We ran r²SCAN+rVV10 on a surface Ti atom (bonded to 5 N, and to O of the adsorbate; 0.1 Å above the adsorbate-free surface's top heavy atom; one of 2 alike) beside intact adsorbed MoO2Cl2 on bare TiN(100) (coverage 0.86 per nm²) and found that its smallest bonded Ti–N distance is 2.11 Å, its max. Ti-N bond distance is 2.26 Å and its Ti–O bond length to the adsorbate is 1.92 Å.